{"formula": "monoclinic Na3 Sc1 Se6 Y2", "sg": "C2/m, No. 12", "xc": "r²SCAN+rVV10 shifted to the HSE06 gap", "calculated offset of the absorption onset above the band gap [eV]": 0.82, "photon energy at which the direct absorption coefficient reaches 10 μm⁻¹ [eV]": 3.44, "absorption coefficient at 589 nm from direct transitions [per μm]": 0.00, "ideal solar cell efficiency for a 0.5 μm thick absorber with direct absorption only [%]": 1.6}